| formula | space group | system | method | result |
|---|---|---|---|---|
| orthorhombic Al2GaGe2RhSc3 | Amm2, no. 38 | - | AM05 | mean density of states in a window of roughly ±0.4 eV centred on EF 0.355 states/eV per atom |
| monoclinic Mo2S6Ta | Cm, no. 8 | free-standing 2D crystal, 1 layer thick | PBEsol | work function Φ 5.86 eV |
| VPt8 | I4/mmm | - | r²SCAN | enthalpy of formation -0.29 eV per atom |
| trigonal AlGa2N2P | P3m1, no. 156 | - | r²SCAN | mean density of states in a window of roughly ±0.4 eV centred on EF 0.061 states/eV per atom |
| CdZn4S2Te3 | Cm | - | PBEsol | calculated minimum direct band gap 0.906 eV |
| monoclinic ordered In0.6Ga0.4As0.8Sb0.2 | Cm, no. 8 | (010) slab, 8.5 Å thick layer | PBEsol | valence band maximum below the vacuum level 4.89 eV |
| trigonal C3HfTaV | P3m1, no. 156 | - | rSCAN | mean density of states in a window of roughly ±0.4 eV centred on EF 0.299 states/eV per atom |
| TiV2Ir | Ama2 | (110) surface, 5.9 Å film | r²SCAN | γ_surf 3.05 J m⁻² |
| tetragonal Hf4N4Sc | I4/m, no. 87 | (001) slab, 4.5 Å thick layer | BLYP | mean density of states in a window of roughly ±0.2 eV centred on EF 0.385 states/eV per atom |
| orthorhombic AsIn6P2Sb3 | Pmm2, no. 25 | V_In⁰ (site 1 of 6), 24-atom supercell, referenced to the pure elements | PBEsol | formation energy 3.84 eV |
| CdZn4SSe4 | I-4m2 | - | PBEsol | electron effective mass m* 0.10 m_0 |
| orthorhombic FeNi2 | Cmcm, no. 63 | (001) slab, 8.7 Å thick layer | PBEsol | work function Φ 4.82 eV |
| tetragonal Mo6NbW | P4/mmm, no. 123 | Nb_W⁰, 32-atom supercell, referenced to the pure elements | r²SCAN | formation energy -0.37 eV |
| Ga2In6Sb5PAs2 | Cm | - | PBEsol | atomic volume 30.3 Å3/atom |
| HfZrCr4 | F-43m | Ti substituting for Hf, 1 in 4 | PBEsol | ΔE_sub 0.08 eV |
| monoclinic CaPZn | C2/m, no. 12 | (001) slab, 18.8 Å thick layer | PBEsol | valence band maximum below the vacuum level 2.97 eV |